Relaxed structures from a DFT study of Be on In's site at the In core of the perfect 60° dislocation in InP (F-43m)

They can include metastable forms and reference structures, such as a clean host or a free molecule. Learned potentials proposed many of the starting structures, and made any amorphous part.

The defect in the dipole's cell (BeIn287P288, charge -1), relaxed in r2SCAN:
576
Lattice="19.6787 -20.5315 -0.9592 23.5939 20.5315 0.4259 0 0 16.707" pbc="T T T"
P 25.804 -0.453 -0.323
P 23.939 -3.84 -0.061
In 19.054 -2.974 -0.066
In 26.351 -2.976 -0.051
P 16.713 -3.883 0.04
P 21.715 -7.255 0.125
P 29.095 -7.179 0.139
In 24.121 -6.401 0.092
P 31.577 -3.546 0.106
P 21.51 -17.536 0.211
In 23.967 -16.66 0.204
P 24.137 -14.092 0.224
In 26.583 -13.255 0.229
P 26.645 -10.667 0.192
In 21.777 -9.816 0.201
In 29.08 -9.792 0.217
In 16.907 -6.422 0.208
In 31.521 -6.193 0.196
P 11.418 -0.634 0.237
In 16.785 -16.689 0.277
P 16.944 -14.133 0.339
In 19.337 -13.246 0.265
P 19.378 -10.688 0.262
In 14.62 -9.858 0.399
P 14.552 -7.326 0.409
P 12.243 -10.728 0.536
In 12.062 -3.087 0.453
In 34.194 -2.764 0.467
In 9.827 -6.622 0.642
P 42.125 -0.465 0.583
In 37.334 0.443 0.668
P 7.413 -7.343 0.766
P 9.803 -4.133 0.801
P 37.984 2.948 0.78
In 5.354 -2.939 0.932
P 34.807 -0.248 0.931
In 35.852 7.283 0.894
In 33.455 3.993 0.972
P 33.45 6.513 1.014
P 6.031 -0.45 1.141
In 1.302 0.463 1.104
P 31.134 3.031 1.067
In 31.022 10.67 1.106
In 8.565 0.382 1.163
P 9.21 2.897 1.194
In 28.67 7.34 1.178
P 28.622 9.867 1.208
In 11.793 3.61 1.279
P 11.773 6.259 1.256
P 26.315 6.418 1.303
In 14.188 7.218 1.321
P 14.208 9.836 1.258
P 21.486 9.814 1.342
In 16.643 10.687 1.325
In 23.886 10.691 1.307
P 23.951 13.248 1.345
P 16.725 13.271 1.329
In 26.346 14.147 1.297
P 16.857 2.958 1.444
In 26.462 3.87 1.359
P 19.114 6.394 1.382
In 21.521 7.252 1.37
In 19.173 14.102 1.367
P 19.4 16.66 1.433
P 26.542 16.697 1.394
In 21.855 17.546 1.438
P 14.923 -0.556 1.47
P 24.114 2.96 1.47
In 19.266 3.828 1.473
In 17.265 0.405 1.634
P 22.169 -0.46 1.725
P 29.498 -0.338 1.745
In 24.538 0.425 1.716
P 20.283 -3.851 2.042
In 22.666 -2.988 2.002
P 27.684 -3.787 2.069
In 15.501 -3.007 2.11
In 30.114 -2.839 2.12
P 25.38 -7.238 2.192
In 20.486 -6.403 2.206
In 27.803 -6.363 2.208
P 17.929 -17.574 2.35
In 20.345 -16.664 2.305
P 20.521 -14.104 2.346
In 22.938 -13.233 2.313
P 22.993 -10.666 2.29
P 30.279 -10.716 2.318
In 25.415 -9.812 2.273
P 18.108 -7.283 2.296
P 32.732 -7.146 2.304
In 31.744 0.797 2.317
In 15.782 -13.262 2.437
In 18.181 -9.833 2.354
P 15.8 -10.717 2.474
In 13.361 -6.486 2.511
In 35.202 -6.359 2.451
P 13.222 -3.964 2.52
P 35.397 -3.788 2.506
In 11.049 -9.921 2.639
In 37.91 -2.981 2.567
P 11.015 -7.411 2.712
P 38.547 -0.477 2.692
In 40.99 0.429 2.673
In 6.287 -6.45 2.873
In 8.773 -3.179 2.918
Be 34.213 0.771 2.861
In 36.866 3.868 2.873
P 6.372 -3.913 3.001
P 34.533 2.912 2.977
P 36.992 6.405 2.964
In 29.954 3.992 3.115
In 32.263 7.349 3.102
P 2.434 -0.428 3.191
In 4.905 0.46 3.225
P 29.877 6.513 3.237
P 32.221 9.865 3.177
P 9.52 -0.735 3.284
P 5.474 2.991 3.25
In 7.985 3.796 3.278
P 8.104 6.383 3.282
In 10.569 7.194 3.331
In 27.449 10.718 3.308
In 13.005 10.763 3.331
In 13.557 0.258 3.433
P 13.137 2.842 3.39
P 27.661 3.001 3.446
P 15.451 6.375 3.425
In 25.119 7.276 3.395
P 17.859 9.82 3.42
P 25.069 9.828 3.389
In 20.282 10.671 3.432
P 27.482 13.258 3.373
In 22.78 14.114 3.443
In 15.554 3.786 3.501
In 22.902 3.84 3.545
P 22.737 6.396 3.461
In 17.874 7.242 3.462
P 20.363 13.235 3.453
P 23.006 16.67 3.52
In 25.427 17.587 3.495
P 20.519 2.97 3.581
In 28.121 0.483 3.729
P 18.546 -0.456 3.765
P 25.785 -0.463 3.831
In 20.921 0.425 3.778
P 23.936 -3.844 4.117
In 19.053 -2.975 4.11
In 26.349 -2.982 4.12
P 16.712 -3.883 4.217
P 21.713 -7.256 4.301
P 29.098 -7.177 4.312
In 24.119 -6.404 4.267
P 31.588 -3.539 4.256
P 21.51 -17.536 4.387
In 16.784 -16.687 4.441
In 23.968 -16.66 4.381
P 24.137 -14.091 4.4
In 26.583 -13.254 4.405
In 19.338 -13.245 4.438
P 19.378 -10.688 4.437
P 26.646 -10.666 4.368
In 21.776 -9.817 4.376
In 29.081 -9.79 4.392
In 16.907 -6.423 4.384
In 31.524 -6.187 4.364
P 11.418 -0.634 4.414
P 16.945 -14.132 4.513
In 34.22 -2.756 4.544
In 14.619 -9.859 4.573
P 14.551 -7.327 4.585
In 12.062 -3.088 4.629
P 34.894 -0.248 4.633
P 12.242 -10.727 4.71
In 9.826 -6.623 4.818
P 42.123 -0.463 4.757
In 37.389 0.428 4.766
P 7.412 -7.343 4.943
P 37.988 2.945 4.936
P 9.803 -4.133 4.978
In 33.476 3.983 5.041
In 5.354 -2.938 5.109
In 35.848 7.285 5.061
P 31.088 3.184 5.238
P 33.448 6.506 5.156
P 6.031 -0.45 5.319
In 8.565 0.383 5.341
In 1.302 0.463 5.283
In 28.673 7.328 5.335
In 31.021 10.67 5.28
P 9.21 2.898 5.371
P 11.774 6.259 5.432
P 14.208 9.836 5.433
P 28.624 9.858 5.378
In 11.794 3.61 5.456
In 26.464 3.869 5.523
P 26.316 6.416 5.478
In 14.188 7.219 5.497
In 21.522 7.252 5.547
P 21.486 9.814 5.52
In 16.643 10.689 5.503
In 23.886 10.691 5.484
P 23.95 13.248 5.524
P 16.723 13.273 5.502
In 19.172 14.102 5.544
In 26.345 14.147 5.475
P 14.923 -0.555 5.647
P 16.858 2.958 5.621
P 24.116 2.96 5.645
P 19.115 6.395 5.56
P 19.4 16.662 5.614
P 26.541 16.698 5.572
In 21.855 17.548 5.616
In 19.266 3.828 5.65
In 17.265 0.406 5.81
P 22.173 -0.458 5.9
P 29.313 -0.424 5.89
In 24.544 0.427 5.883
In 31.445 0.831 6.108
P 20.284 -3.847 6.219
P 27.683 -3.801 6.244
In 22.667 -2.986 6.179
In 15.501 -3.006 6.286
In 30.128 -2.885 6.282
In 25.413 -9.817 6.449
P 25.376 -7.243 6.368
In 20.489 -6.399 6.383
In 27.799 -6.375 6.383
P 17.925 -17.572 6.52
In 20.343 -16.664 6.479
P 20.52 -14.104 6.521
In 22.936 -13.234 6.489
P 22.991 -10.668 6.466
P 30.28 -10.715 6.493
In 18.188 -9.825 6.53
P 18.111 -7.277 6.472
P 32.731 -7.142 6.476
In 15.8 -13.24 6.612
In 35.196 -6.338 6.613
P 35.376 -3.752 6.648
P 15.808 -10.7 6.651
In 13.362 -6.486 6.686
P 13.222 -3.964 6.696
In 37.9 -2.976 6.742
In 11.05 -9.92 6.814
P 38.527 -0.469 6.85
In 40.982 0.433 6.844
P 11.016 -7.41 6.887
In 34.072 0.671 6.903
In 6.287 -6.449 7.049
In 36.942 3.91 7.036
In 8.773 -3.179 7.095
P 37.011 6.44 7.136
P 6.372 -3.913 7.178
P 34.551 3.155 7.163
In 29.926 4.038 7.338
In 32.272 7.337 7.258
P 32.225 9.857 7.345
P 2.433 -0.429 7.369
In 4.905 0.459 7.403
P 5.474 2.99 7.427
P 29.872 6.548 7.421
P 9.52 -0.735 7.461
In 7.985 3.796 7.454
P 8.104 6.383 7.458
In 10.569 7.194 7.507
In 27.451 10.715 7.479
In 13.006 10.764 7.505
P 27.483 13.255 7.549
In 13.557 0.258 7.611
P 13.138 2.843 7.567
P 27.65 3.009 7.628
P 15.452 6.376 7.602
P 22.739 6.396 7.638
In 17.875 7.243 7.64
In 25.121 7.275 7.57
P 17.86 9.821 7.597
P 25.07 9.827 7.565
In 20.283 10.672 7.609
P 20.361 13.237 7.631
In 22.779 14.114 7.621
In 15.555 3.787 7.678
In 22.904 3.84 7.721
P 23.005 16.671 7.698
In 25.426 17.586 7.673
P 20.52 2.971 7.758
P 18.548 -0.454 7.941
In 28.089 0.499 7.94
P 25.767 -0.468 8.015
In 20.923 0.427 7.953
P 23.938 -3.845 8.293
In 19.054 -2.972 8.288
In 26.351 -2.986 8.296
In 24.12 -6.405 8.444
P 16.713 -3.88 8.394
P 31.576 -3.56 8.444
P 26.644 -10.669 8.545
P 21.714 -7.255 8.477
P 29.092 -7.185 8.49
In 31.519 -6.211 8.544
P 21.508 -17.536 8.562
In 16.8 -16.684 8.62
In 23.966 -16.661 8.557
P 24.136 -14.092 8.577
In 26.582 -13.257 8.582
In 19.342 -13.244 8.615
P 19.38 -10.686 8.614
In 21.778 -9.816 8.553
In 29.079 -9.797 8.569
In 16.909 -6.419 8.561
P 11.418 -0.633 8.591
P 16.948 -14.129 8.69
In 14.623 -9.851 8.751
P 14.553 -7.32 8.762
In 12.062 -3.087 8.806
In 34.206 -2.872 8.755
P 12.246 -10.717 8.887
P 42.113 -0.459 8.932
In 9.828 -6.622 8.994
P 34.98 -0.394 9.007
In 37.454 0.436 8.962
P 7.415 -7.345 9.116
P 37.997 2.956 9.117
P 9.804 -4.133 9.154
In 35.859 7.296 9.239
In 5.353 -2.94 9.287
In 33.453 4.054 9.275
P 33.444 6.562 9.349
P 31.09 3.188 9.424
In 31.025 10.667 9.45
P 6.028 -0.451 9.499
In 8.563 0.382 9.518
In 1.296 0.464 9.458
P 9.209 2.897 9.548
In 28.668 7.346 9.524
In 11.793 3.61 9.633
P 11.773 6.259 9.609
P 14.207 9.838 9.609
P 28.624 9.871 9.558
In 26.457 3.873 9.713
P 19.116 6.397 9.738
P 26.317 6.419 9.657
In 14.188 7.22 9.673
In 21.524 7.253 9.725
P 21.487 9.816 9.698
In 16.64 10.698 9.675
In 23.888 10.691 9.662
P 23.95 13.249 9.702
P 16.714 13.286 9.67
In 19.167 14.105 9.72
In 26.347 14.145 9.652
P 14.925 -0.553 9.824
P 16.86 2.96 9.799
P 24.112 2.96 9.825
In 19.269 3.83 9.829
P 19.392 16.666 9.787
P 26.54 16.696 9.75
In 21.85 17.551 9.792
In 17.268 0.408 9.988
P 22.167 -0.46 10.08
P 29.319 -0.417 10.076
In 24.534 0.427 10.07
P 20.285 -3.848 10.396
P 27.683 -3.8 10.424
In 22.668 -2.987 10.356
In 31.424 0.861 10.366
P 25.376 -7.242 10.545
In 15.502 -3.004 10.464
In 30.126 -2.888 10.473
P 22.992 -10.667 10.643
In 25.414 -9.817 10.626
P 18.112 -7.276 10.649
In 20.49 -6.399 10.56
In 27.8 -6.376 10.562
P 17.93 -17.571 10.701
In 20.348 -16.663 10.658
P 20.522 -14.103 10.699
In 22.938 -13.234 10.666
P 30.277 -10.72 10.672
In 18.19 -9.824 10.707
P 32.728 -7.152 10.659
In 15.805 -13.238 10.79
P 15.809 -10.698 10.828
In 35.199 -6.369 10.808
In 13.364 -6.482 10.864
P 13.223 -3.96 10.873
P 35.382 -3.791 10.863
In 37.9 -2.985 10.923
In 11.053 -9.915 10.993
In 40.994 0.433 11.033
P 11.018 -7.406 11.065
P 38.542 -0.477 11.054
In 6.291 -6.455 11.226
In 34.045 0.68 11.173
In 36.95 3.917 11.222
In 8.775 -3.18 11.272
P 34.558 3.162 11.348
P 37.013 6.445 11.315
P 6.375 -3.918 11.354
P 2.421 -0.426 11.549
In 29.925 4.046 11.532
In 32.264 7.367 11.455
P 32.223 9.88 11.529
P 9.521 -0.736 11.637
In 4.897 0.459 11.581
P 5.47 2.99 11.604
In 7.983 3.795 11.632
P 8.102 6.382 11.635
P 29.871 6.555 11.602
P 13.138 2.844 11.743
In 10.568 7.191 11.685
P 25.073 9.826 11.743
In 27.454 10.716 11.664
In 13.003 10.757 11.684
P 27.485 13.255 11.727
In 13.558 0.259 11.787
P 27.651 3.01 11.81
P 15.451 6.378 11.779
P 22.741 6.395 11.816
In 17.873 7.25 11.815
In 25.123 7.275 11.753
P 17.855 9.831 11.773
In 20.28 10.676 11.785
P 20.356 13.242 11.808
In 22.776 14.117 11.797
In 25.422 17.588 11.849
P 20.523 2.971 11.937
In 15.555 3.788 11.854
In 22.907 3.839 11.905
P 22.998 16.675 11.876
P 18.55 -0.453 12.12
In 20.926 0.427 12.137
In 28.089 0.499 12.137
P 25.767 -0.468 12.195
P 23.938 -3.844 12.47
In 19.055 -2.972 12.464
In 26.352 -2.986 12.479
In 24.12 -6.405 12.622
P 16.714 -3.879 12.57
P 31.575 -3.559 12.628
P 21.505 -17.537 12.744
In 23.964 -16.661 12.735
P 26.643 -10.669 12.723
In 21.779 -9.816 12.731
In 29.078 -9.797 12.747
P 21.714 -7.255 12.655
P 29.092 -7.184 12.669
In 16.91 -6.419 12.738
In 31.519 -6.211 12.725
In 16.803 -16.684 12.801
P 24.135 -14.093 12.755
In 26.581 -13.257 12.76
In 19.343 -13.243 12.794
P 19.38 -10.685 12.792
P 11.418 -0.633 12.767
P 16.949 -14.128 12.868
In 14.624 -9.851 12.928
P 14.554 -7.32 12.939
In 12.063 -3.086 12.984
In 34.203 -2.871 12.955
P 12.247 -10.717 13.065
P 42.099 -0.456 13.131
In 9.828 -6.622 13.173
In 37.448 0.436 13.157
P 7.415 -7.345 13.299
P 9.804 -4.133 13.332
P 34.976 -0.394 13.254
P 38.001 2.956 13.298
In 35.859 7.296 13.421
In 5.355 -2.941 13.461
In 33.45 4.056 13.462
P 33.443 6.565 13.529
In 1.287 0.464 13.643
P 31.094 3.18 13.603
In 31.025 10.667 13.642
P 6.03 -0.452 13.671
In 8.564 0.382 13.693
P 9.21 2.897 13.724
In 28.674 7.335 13.716
P 28.625 9.863 13.741
In 11.793 3.61 13.809
P 11.773 6.259 13.786
P 26.319 6.417 13.838
P 14.207 9.837 13.789
In 23.886 10.691 13.836
In 26.346 14.147 13.827
In 26.47 3.87 13.906
P 19.115 6.397 13.911
In 14.188 7.22 13.851
In 21.522 7.253 13.9
P 21.486 9.815 13.871
In 16.641 10.697 13.86
P 23.95 13.249 13.874
P 16.714 13.286 13.871
In 19.166 14.107 13.902
P 26.541 16.697 13.923
P 14.924 -0.555 14
P 16.858 2.959 13.975
P 24.121 2.96 14.006
In 19.266 3.829 14.004
P 19.386 16.669 13.975
In 21.846 17.552 13.973
In 17.265 0.406 14.164
P 22.18 -0.455 14.261
P 29.325 -0.413 14.264
In 24.553 0.429 14.262
In 22.669 -2.984 14.534
P 20.286 -3.846 14.573
P 27.684 -3.797 14.603
In 15.502 -3.006 14.641
In 31.433 0.859 14.577
P 25.376 -7.241 14.723
In 20.491 -6.398 14.737
In 27.799 -6.372 14.741
In 30.129 -2.881 14.662
In 20.341 -16.665 14.838
In 22.936 -13.234 14.844
P 22.991 -10.667 14.821
P 30.279 -10.716 14.849
In 25.413 -9.816 14.804
P 18.112 -7.275 14.827
P 32.729 -7.145 14.84
P 17.921 -17.574 14.886
P 20.519 -14.105 14.878
In 18.19 -9.823 14.885
In 15.804 -13.238 14.968
P 15.809 -10.698 15.005
In 13.363 -6.485 15.042
In 35.193 -6.341 15.003
P 13.223 -3.963 15.05
P 35.363 -3.753 15.083
In 37.889 -2.973 15.109
In 11.051 -9.92 15.172
P 11.017 -7.41 15.243
In 40.958 0.433 15.23
P 38.49 -0.461 15.276
In 6.288 -6.45 15.403
In 8.774 -3.179 15.449
In 34.038 0.696 15.424
In 36.954 3.915 15.406
P 6.373 -3.914 15.531
P 34.562 3.175 15.528
P 37.015 6.444 15.494
P 2.434 -0.43 15.72
In 29.965 4.017 15.747
In 32.273 7.342 15.653
P 32.226 9.861 15.714
P 9.52 -0.735 15.813
In 4.905 0.459 15.755
P 5.473 2.99 15.78
In 7.985 3.796 15.808
P 8.104 6.383 15.812
P 29.88 6.533 15.79
In 27.45 10.718 15.839
P 13.137 2.842 15.92
In 10.569 7.193 15.862
In 25.119 7.277 15.928
P 17.86 9.82 15.949
P 25.069 9.828 15.919
In 13.005 10.762 15.863
P 27.482 13.258 15.903
In 13.557 0.258 15.964
P 27.673 3.003 15.994
In 15.554 3.786 16.031
P 15.451 6.375 15.956
P 22.737 6.396 15.991
In 17.874 7.242 15.991
In 20.283 10.671 15.961
P 20.362 13.236 15.982
In 22.78 14.114 15.971
P 23.006 16.67 16.048
In 25.427 17.586 16.024
P 20.519 2.97 16.111
In 22.903 3.84 16.078
P 18.546 -0.455 16.295
In 20.921 0.426 16.309
In 28.15 0.495 16.366
